Calculations on Ge substituting for Si (site 2 of 2) in R8 Si (R-3) (1 in 32) with PBE (remark: doubtful) yield a substitution energy of 0.22 eV.
Calculations on a neutral C vacancy defect (next to 1 Hf and 3 Si) in C2HfSi (#156) (32-atom cell, from the pure elements) with PET-OMAD-S (machine-learned potential) yield a formation energy of 0.98 eV.